Computed values

rhombohedral V2Sr3S8 in R-3m; r2SCAN; B/G: 3.69; longitudinal speed of sound: 4.33 km/s; transverse elastic wave velocity vt: 1.93 km/s; mean sound velocity vm: 2.18 km/s; ΘD: 224 K; minimum lattice contribution to the thermal conductivity: 0.54 W m⁻¹ K⁻¹
Ba2SrRhO6 in C2/m; r2SCAN; B/G: 4.18; longitudinal speed of sound: 4.91 km/s; transverse elastic wave velocity vt: 2.09 km/s; mean sound velocity vm: 2.36 km/s; ΘD: 282 K; minimum lattice contribution to the thermal conductivity: 0.81 W m⁻¹ K⁻¹
monoclinic Au11PdSr in C2/m; r2SCAN (remark: metallic, and in good metals electrons carry most of the heat); B/G: 5.24; longitudinal speed of sound: 3.14 km/s; transverse elastic wave velocity vt: 1.22 km/s; mean sound velocity vm: 1.39 km/s; ΘD: 154 K; minimum lattice contribution to the thermal conductivity: 0.43 W m⁻¹ K⁻¹
beta-BaV2P4O14; r²SCAN+U; B/G: 1.29; longitudinal speed of sound: 5.78 km/s; transverse elastic wave velocity vt: 3.57 km/s; mean sound velocity vm: 3.94 km/s; ΘD: 491 K; minimum lattice contribution to the thermal conductivity: 1.3 W m⁻¹ K⁻¹